With r2SCAN meta-GGA, we obtain for ScInN2 (space group P4/mmm) a maximum zone-centre vibrational frequency of the computational cell of 526.4 cm⁻¹ and a ΔE$_{mix}$ vs. Fm$\bar{3}$m ScN and Fm$\bar{3}$m InN of 62.60 meV atom⁻¹.

Calculations on a neutral Zn-on-Hg antisite in Mg2HgZnO4 (space group Amm2) (32-atom cell, from the pure elements) with DFT (PBE) yield a ΔE$_f$ of -2.61 eV.